First-principles data

Formula, Symmetry, System, Functional, Remark, Result
Zr3GeC, Cmcm, -, r2SCAN, -, electron occupation of the 2p subshell per carbon atom 3.3; barycentre of the filled part of the C 2p band referenced to the Fermi energy -3.01 eV
TiCo4In, F-43m, -, r2SCAN, -, mass per unit volume 8.36 g/cm³
KMo₃O₆(PO₄)₂, P2₁/m, -, r2SCAN+U, -, effective mass of electrons 8.10 m0
C24H22N8O8Zn, P-1, -, r2SCAN+rVV10, -, ⟨q_Bader⟩(Zn) 1.40 e; ⟨q_Bader⟩(C) 0.24 e; ⟨q_Bader⟩(O) -0.75 e; ⟨q_Bader⟩(N) -0.76 e; ⟨q_Bader⟩(H) 0.22 e
Ca3ScNi8, R3m, -, r2SCAN, -, closest Ni–Ni contact distance 2.44 angstrom; shortest Sc–Ni bond length 2.86 angstrom; shortest Ca–Ni bond length 2.87 angstrom
Sr₄ZrTi₃O₁₂, Pmmm, -, r2SCAN, -, "m*h,a 1.6 m0; hole eff. mass (b direction) 2.6 m0; hole mass parallel to the c-axis 3.4 m0"
AgGa₄Sn, C2/m, -, r2SCAN, -, elastic stiffness C11 84.4 GPa; elastic stiffness C12 48.9 GPa; elastic stiffness C13 41.2 GPa; elastic stiffness C22 70.5 GPa; elastic stiffness C23 54.3 GPa; elastic stiffness C33 88.6 GPa
La₃Pd₄Sn₄, Immm, -, r2SCAN, -, average QTAIM atomic volume of La 22.8 Å^3; average QTAIM atomic volume of Pd 23.8 Å^3; average QTAIM atomic volume of Sn 23.4 Å^3
CaSc₃Rh₄, R3̄m, -, r2SCAN, -, average QTAIM atomic volume of Ca 11.5 Å^3; average QTAIM atomic volume of Sc 10.4 Å^3; average QTAIM atomic volume of Rh 23.7 Å^3
LaTeBr, Pnma, -, r2SCAN+rVV10, -, energy separation between the two highest valence bands 0.17 eV
K₃La₂PmTe₆, C2/m, -, r2SCAN+rVV10, -, me* along b 0.50 m0; electron effective mass along [100] 0.51 m0; me* (⊥ ab) 0.68 m0
V₅W₅Cr₂, C2/m, -, r2SCAN, -, elastic stiffness C11 424 GPa; elastic stiffness C12 173 GPa; elastic stiffness C13 168 GPa; elastic stiffness C22 372 GPa; elastic stiffness C23 224 GPa; elastic stiffness C33 375 GPa
TmMo₆S₈, R3̄, -, r2SCAN, "metallic, and in good metals electrons carry most of the heat", Pugh ratio (K/G) 2.10; longitudinal wave velocity 5.10 km/s; shear-wave speed cs 2.75 km/s; average elastic wave velocity vm 3.07 km/s; Debye temperature (ΘD) 349 K; minimum lattice thermal conductivity 0.86 W m⁻¹ K⁻¹
Ag₂AuAl, I4/mmm, -, r2SCAN, -, free-carrier plasma energy without interband screening 7.44 eV; smallest principal value of unscreened ħω_p 6.12 eV; Q_LSP (−ε′/ε″) at 633 nm 1.0; absorptance averaged over the solar spectrum in the opaque limit 22 %; visible light transmittance of a 10 nm film 26 %; hyperbolic bandwidth 0.00 eV
CsCdAlF₆, Imma, -, r2SCAN, -, calculated energy band gap 5.5 eV
La₆RuIrAu₂, P2₁/c, 193Ir Mössbauer resonance, r2SCAN, -, δ(Ir) relative to metallic Ir 3.82 mm/s